Calculated properties

transition-state theory on ωB97M-V//r²SCAN+rVV10 run on amorphous SiO2 surface with an OH density of 4.1 nm⁻², reaction [C6H4N3]* + Hf(NMe2)4 → NMe2* + [C6H4N3]Hf(NMe2)3 (Hf(NMe2)4 = tetrakis(dimethylamido)hafnium) at a full inhibitor layer of benzotriazole (bound by benzotriazole + OH* → C6H4N3* + H2O; 2.1 per nm²), less one molecule per cell,, 1.45 nm² cell, gas at 10 Pa (remark: not checked against measurements; an unconfirmed saddle; one patch of a glass that a learned potential made; the reference layer relaxed to a lower form; the slab has a lower form; with estimated vibrations) finished: Arrhenius activation energy of the reaction from the adsorbed state at 250 °C = 0.16 eV, log10 of the rate constant from the adsorbed state in s⁻¹ at 250 °C = 11.6, log10 k_r (reverse reaction, k_r in s⁻¹) at 250 °C = 3.8, decadic logarithm of the reaction probability per incident molecule at 250 °C = -0.1